DFT results

r2SCAN gives monoclinic Ir₂La₃Si₄ [C2/m, monoclinic] a lightness (L*) of 75, an a* of 0.00, a colour coordinate b* of 5 and a C* (CIELAB color) of 5.
r2SCAN predicts that tetragonal Au₃PtPd₄ [I4/mmm, tetragonal] has a lightness (L*) of 83, an a* of 0.00, a colour coordinate b* of 5 and a C* (CIELAB color) of 5.